Compound	Symmetry	Case	Theory	Remark	Result
RuCo2PtAl4	Cmmm	(001) biaxial strain, ε = -1%	DFT (LDA)	-	average DOS within approximately ±0.2 eV of the Fermi level 0.334 states/eV per atom; strain energy 2.302 meV atom⁻¹; mean in-plane normal stress in the tension-positive convention -3.358 GPa
Al2PAs	R3m	[11-20] axis strained uniaxially by -0.75%	PBE+D4	-	average volume per atom 21.4 Å3/atom
Zn4HfSiO8	I-4	-	DFT (PBE)	doubtful: it includes the strain energy of another functional's geometry	E_form -2.06 eV per atom
Sc2BiSbSe4Te2	-	nanosheet, both in-plane lattice constants changed by -1%	WC	doubtful	CBM depth below vacuum 3.06 eV
GaAl3N4	P3m1	(0001) biaxial strain, ε = -0.5%	DFT (PBEsol)	-	a 3.114 angstrom; length of lattice vector c 10.11 angstrom; mass per unit volume 4.043 g/cm^3; average nearest-neighbor distance 1.897 angstrom; distance from aluminum to the closest atom in its first coordination shell 1.891 angstrom; longest Al–neighbour distance in the first coordination sphere 1.900 angstrom
Ga5PAs4	I-4m2	-	PET-MAD-S 1.6 (machine-learned potential)	-	bulk modulus 65 GPa
In3GaP4	P-43m	+2.4% biaxial strain in the (111) plane	DFT (PBE)	-	average volume per atom 25.8 Å3/atom
In3AgSn	Cm	-	DFT (PBEsol)	-	E_form 0.02 eV per atom